Calculated properties

| Crystal | Space group | Case | Method | Average electron effective mass [m0] |
|---|---|---|---|---|
| Si5GeSn4 | I-4m2 | - | r2SCAN meta-GGA | 0.11 |
| CeSnO4 | P4/mmm | 1 + 1 superlattice | r2SCAN meta-GGA | 0.31 |